DFT results

At the r²SCAN level, an O atom (neighbours Ga at 1.84 Å (which has 4 O), In at 2.07 Å (5 O), In at 2.24 Å (6 O)) in amorphous In-Ga oxide (In:Ga = 1:1) (defect-free, quenched sample 6) (remark: not checked against measurements; a learned potential made the glass) shows an initial-state O 1s binding-energy shift (relative to its element's mean in the defect-free film) of 0.05 eV.